Ti-site-substituted SrTiO3 in the perovskite structure (1 Zr per 8 f.u.), under stress-free conditions | DFT-LDA (remark: not checked against measurements) | excess energy over a mechanical mixture of 0.875 perovskite SrTiO3 and 0.125 perovskite SrZrO3: 46.7 meV per formula unit